Simulation summary

BiPoONF2 (space group Pmm2) by r²SCAN => net magnetic moment 0.00 μB/atom